At the r²SCAN+rVV10 level, the (110) face of Sc3Ru2Cu intermetallic (space group P4/mmm) (4.5 Å thick) shows an E_vac − E_F of 3.94 eV.
According to MACE-MPA-0 (machine-learned potential), Cr4AuGeC2 (space group P-6m2) has an E_f of -0.04 eV atom⁻¹.
At the r²SCAN+D3(BJ)-ATM level, the (101) face of copper zinc iodide (Cu2ZnI4) (space group I-42m) (10.6 Å thick) shows an ionization potential (IP) of 5.42 eV.
According to r²SCAN, the (110) face of LiNbOsSn intermetallic (space group F-43m) (6.7 Å thick) has a surface formation energy of 2.05 J m⁻².
At the GGA-PBEsol level, La3YZn3Ga intermetallic (space group R3m) shows an E_f of -0.36 eV atom⁻¹.
At the r²SCAN level, Fe6PtPdNi4 intermetallic (space group P4mm) shows an electronic density of states near the Fermi level (within about 0.4 eV) of 0.678 states/eV per atom, a spin polarization ratio near the Fermi energy of -57.26 % and a maximum site-projected spin moment of 3.057 μ_B.
At the HSE level, ZrTiSi2O8 (space group I-4m2) shows a median optical excitation energy of 10.15 eV.
According to DFT-LDA, the (110) face of ScCo intermetallic (space group Pm-3m) (10.9 Å thick) (remark: doubtful) has an E_vac − E_F of 4.25 eV.